{"formula": "(111)-oriented SnIn2Y surface", "sg": "P4/mmm, No. 123", "xc": "r2SCAN", "remark": "on (111), C nearest to In, O to In and Y", "energy of CO2's fragments side by side in r2SCAN [eV]": -0.11}
{"formula": "MnCoCa3O6", "sg": "C2/c, No. 15", "xc": "r2SCAN+U+rVV10", "formation energy [eV/atom]": -2.6}
{"formula": "(100)-oriented PbCaSr surface", "sg": "Pnma, No. 62", "xc": "r2SCAN", "surface energy [J/m2]": 0.6}
{"formula": "Rb2CN2", "sg": "C2/m", "xc": "r2SCAN", "hole self-trapping energy [eV]": 0.47, "hole hopping barrier [eV]": 0.17}